{"formula": "Si1 Ti1", "sg": "Pnma", "case": "gold-on-titanium substitution, element-rich limits at μi = μi(pure element) or where a vacancy formation energy reaches zero, other compounds neglected", "xc": "optB86b-vdW on r²SCAN geometries", "remark": "not checked against measurements", "heat of solution of bulk gold at the Ti-rich limit [eV]": 3.23, "heat of solution of bulk gold at the Si-rich limit [eV]": 1.68}
{"formula": "one Hf atom on suspended single-layer 1H-WSe2 with one O substituting for Se on the upper side", "xc": "HSE06+rVV10 on r²SCAN+rVV10 geometries", "remark": "the same calculation in r2SCAN+rVV10 missed its lab check; a lower state that displaces an atom of the sheet isn't counted", "binding strength at the deepest site, measured from the isolated atom (positive if bound) [eV]": 3.87, "energy change from an adatom on the pristine sheet to the most stable site [eV]": -2.23}
{"formula": "amorphous indium gallium zinc oxide with an atomic ratio of In:Ga:Zn = 3:2:1", "case": "H atom (neighbours Ga at 1.63 Å (which has 3 O), In at 2.02 Å (5 O); nearest O at 2.68 and 2.79 Å) at an O vacancy holding one H (charge +1; as H on metal; the missing O was bonded to 1 In, 2 Ga and 1 Zn; nearest metals Ga at 1.9 Å, In at 2.4 Å, Zn at 2.5 Å, Ga at 2.6 Å and Ga at 3.5 Å)", "xc": "HSE06 on r²SCAN geometries", "remark": "such values missed their lab check, which had only other elements; a learned potential made the glass", "²H QCC (C_Q) [MHz]": 0.081, "asymmetry ηQ of the quadrupole coupling tensor": 0.13}
{"formula": "one Si atom on freestanding graphene perforated by a six-carbon, single-hexagon pore", "xc": "r²SCAN+rVV10", "remark": "not checked against measurements; roughly relaxed, and needn't be a minimum or a saddle", "E_rel at the neck of the widest channel, free-atom reference [eV]": -4.72}
{"formula": "monoclinic HfO2", "case": "yttrium-on-hafnium substitution complexed with a lithium interstitial defect, charge +1, spin 1/2, about C1 symmetry, nucleus: Hf with 7 O at 2.04 to 2.20 Å, 2.1 Å from the atom with the most spin", "xc": "r²SCAN on HSE06 geometries", "remark": "a lower, rearranged state exists; the isotropic part lacks core polarization", "¹⁷⁷Hf Fermi contact hyperfine interaction [MHz]": -19.1, "¹⁷⁷Hf dipolar HFC A_dip (A∥ = A_iso + 2A_dip) [MHz]": -0.60}
{"formula": "H_i near the a-La2O3/a-SiO2 interface", "case": "4.2 Å inside a-SiO2 from interface 1, coordinated by 1 O (q = +1) or 1 Si (q = -1), EF = EV of a-La2O3, H2 molecule reference", "xc": "HSE06", "remark": "one site in one model; its depth differs with its charge; not checked against measurements", "ΔHf (q = -1) [eV]": 4.25}
{"formula": "scission of the B–O bond in the borosilicate glass model cluster B(OH)2-OSi(OH)3 by aqueous OH⁻", "case": "2 extra explicit H2O, [etchant] = 1 M, associative pathway", "xc": "B3LYP-D4/C-PCM", "remark": "this method missed its lab check", "free energy rise between the two structures that determine the ωB97M-V barrier (25 °C) [kJ mol⁻¹]": 47.3}
{"formula": "oxidative addition reaction CuI + N2H4 → Cu(NH2)2I in the gas phase", "xc": "ωB97M-V//ωB97X-D3(BJ)", "remark": "this method missed its lab check on activation energies; spin-contaminated; part of the path wasn't followed, so the barrier may be higher", "enthalpy barrier at 298 K for the singlet channel relative to the free reactants [kJ mol⁻¹]": 31.8}
{"formula": "HCl-modified (3.4 nm⁻²) reconstructed a-Si3N4 surface with NH2 and NH", "case": "recoil ejection of SiCl(NH2) from the surface, whole SiCl(NH2) group kicked along the outward surface normal, 2 Si–N bonds to the surface, group's Si atom 1.89 Å below the topmost atom, 1.16 nm² cell, 0 K", "xc": "r²SCAN", "remark": "a learned potential made the glass", "mean Bader charge ⟨q_N⟩ of its bonding partners before the recoil [e]": -2.15}
{"formula": "amorphous indium gallium zinc oxide with an atomic ratio of In:Ga:Zn = 2:1:1", "case": "O atom (bonded to 2 In and 1 Ga; 3.79 Å from the defect) at interstitial H (charge -1; as a hydroxyl; nearest metals Zn at 2.4 Å, Zn at 2.4 Å, Ga at 2.8 Å, In at 2.9 Å and Ga at 3.0 Å)", "xc": "LAK on r²SCAN geometries", "remark": "such values missed their lab check; a learned potential made the glass; it may ionize in a larger cell; metals trap two of the electrons, and in HSE06 such forms are almost never as stable as charge +1", "C_Q(¹⁷O) [MHz]": 4.90}
{"formula": "Ga1 N1", "case": "iron-on-gallium substitution complexed with a lithium interstitial defect, Cs-symmetric defect, net charge 0", "xc": "RPBE at r²SCAN's lattice", "mean separation of the defect's lithium atom from 2 neighbouring nitrogen atoms [Å]": 1.883}
{"formula": "amorphous indium gallium zinc oxide with an atomic ratio of In:Ga:Zn = 3:1:1", "case": "O atom (neighbours Ga at 1.91 Å (which has 4 O), Zn at 2.05 Å (4 O), In at 2.27 Å (5 O), In at 2.32 Å (5 O); 2.73 Å from the defect) at an O vacancy (charge 0; the missing O was bonded to 3 In; nearest metals In at 1.7 Å, In at 1.9 Å, In at 2.0 Å, In at 3.6 Å and Zn at 3.7 Å), broadening = 1 eV, energy calibrated to expt. ZnO peak", "xc": "r²SCAN with a full core hole", "remark": "such values missed their lab check; a learned potential made the glass", "O K-edge onset energy (σ = 0.25 Mb) [eV]": 531.24, "absorption-weighted mean photon energy ⟨E⟩ at the O K edge from 528 to 548 eV [eV]": 538.31, "O K-edge XAS peak position (1st of 2 peaks) [eV]": 534.0, "O K-edge XAS peak position (peak 2 of 2) [eV]": 537.9}
{"formula": "reaction HOCl + SiH2(OH)(PH2) → HCl + SiH2(OH)(OPH2) in aqueous solution", "case": "un-ionized molecules at 1 M in pure water, without explicit solvation", "xc": "ωB97M-V/C-PCM//B3LYP-D4", "remark": "checked against only a few measurements", "ΔrG(25 °C) [kJ mol⁻¹]": -320.4}
{"formula": "amorphous indium gallium zinc oxide with an atomic ratio of In:Ga:Zn = 2:3:1", "case": "O atom (bonded to 1 In and 2 Ga at 1.82 to 2.32 Å), quenched structure 5, no defects", "xc": "LAK on r²SCAN geometries", "remark": "such values missed their lab check; a learned potential made the glass", "C_Q(¹⁷O) [MHz]": 5.29}
{"formula": "hydroxylated wurtzite ZnO(0001), with 5.6 bridging OH per nm²", "case": "surface Zn atom (bonded to 4 O; 1.3 Å below the adsorbate-free surface's top heavy atom; Zn-O 1.96 to 2.02 Å; one of 2 alike) beside the adsorbed product of the step O-H* + O-GaMe2* → (O)2GaMe* + CH4 (earlier: GaMe3 binds at O-H and loses Me as CH4), coverage 0.92 per nm²", "xc": "HSE06 ΔSCF on r²SCAN+rVV10 geometries", "remark": "its lab check passed, but had no case like this; the slab has an unscreened polarization field; the slab's own field lowers the top's lines by roughly 0.2 eV against the substrate's; its calibration, in a metal, may not carry over; the product may have lower forms", "EB(Zn 2p3/2) (adsorbate-free surface E_vac = 0, calibrated to one experimental line) [eV]": 1023.94}
{"formula": "(0001) surface of α-quartz SiO2 with 9.7 F per nm²", "case": "etch step (*O)2SiF2 + F(g) → (*O)SiF3 + *O• (F• breaking the Si-O back bond, from the Si side), surface unit cell of 1.44 nm²", "xc": "HSE06-D3(BJ)//r²SCAN+rVV10 with a ωB97M-V cluster correction", "remark": "not checked against measurements", "adsorption energy of the unreacted molecule (negative = exothermic) [eV]": -0.07, "product energy with respect to the separated reactants [eV]": -0.46}
{"formula": "sinoite (Si2N2O)", "case": "aluminum-on-silicon substitution complexed with an aluminum-on-silicon substitution, ground-state structure at each charge state q", "xc": "HSEsol", "remark": "not checked against measurements", "Ω_rel at q = 0 [Å³]": 12.8}
{"formula": "clean Au(111) surface after uptake of 4.6 Cl atoms/nm²", "case": "removal of one surface atom as Au(g), surface unit cell of 0.87 nm²", "xc": "r²SCAN+rVV10", "remark": "not checked against measurements; an upper bound", "lowest-energy removal cost among the sites examined, any ligands taken off the surface [eV]": 3.96}
{"formula": "reaction IrCp(CO)* → Ir(CO)* + (Cp)* on Ir(100)", "xc": "r²SCAN+rVV10//rev-vdW-DF2", "remark": "this method puts whole depositions too far uphill; an adsorbate's ring lies on the surface, and has nearly left its metal", "reaction energy with each species adsorbed separately [eV]": -0.45}
{"formula": "SiH3Cl on Me-amd-precovered Co/Si-terminated CoSi(100) (3.2 Me-amd/nm²)", "case": "1.56 nm² cell, Me-amd: N,N'-dimethylacetamidinate", "xc": "optB88-vdW//rev-vdW-DF2", "remark": "the same calculation in rev-vdW-DF2 missed its lab check on clean surfaces; the surface itself rearranges; the layer rearranges into a higher form than its reference, and a lower one may exist; it may split as it lands; the layer has a lower arrangement that the search missed; the clean surface's cell may differ in width", "ΔE_ads relative to the clean surface (positive = weaker adsorption) [eV]": 0.83}
{"formula": "unbroken Si-O bond near the HfO2-on-Si(001) interface", "case": "0.4 Å into the Si from interface 1, the upper (001) face of Si against HfO2, total charge 0, reaction: Si-O + H2 → Si-H + H-O", "xc": "r²SCAN+rVV10", "remark": "one path at one site in one model; not checked against measurements", "Ea,fwd [eV]": 2.13, "energy of the transition state relative to the final state [eV]": 0.10, "EFS − EIS [eV]": 2.02}
{"formula": "Si", "sg": "Fd-3m", "case": "Cd on Si's site at the Frank partial of interstitial type, Burgers vector 1/3⟨111⟩, line along ⟨110⟩, fault plane (111), core structure: 5/7 ring, with every atom fourfold, one defect per 15.4 Å of line", "xc": "r²SCAN", "remark": "not checked against measurements", "(+1/0) transition level above the bulk valence band maximum for the defect in bulk material [eV]": 0.07, "(0/-1) transition level above the bulk valence band maximum for the defect in bulk material [eV]": 0.30, "(-1/-2) transition level above the bulk valence band maximum for the defect in bulk material [eV]": 0.63}
{"formula": "Si2 Ta1", "sg": "P6222", "case": "calcium diffusing by the vacancy mechanism, substituting for Si, as a complex with a vacant Si site", "xc": "optB86b-vdW on r²SCAN geometries", "remark": "not checked against measurements", "vacancy–solute binding energy, positive for attraction [eV]": 1.32}
{"formula": "substitutional Fe on the Zr site in freestanding 1T-ZrS2 monolayer", "xc": "HSE06", "remark": "such sites, shapes and spins missed their lab check", "total spin magnetization for charge state 0 [μB]": 4, "nearest-neighbour Fe–S distance in charge state 0 [Å]": 2.37, "Bader charge on Fe (q = 0) [e]": 1.35, "total spin magnetization for charge state -1 [μB]": 5, "nearest-neighbour Fe–S distance in charge state -1 [Å]": 2.50, "Bader charge on Fe (q = -1) [e]": 1.43}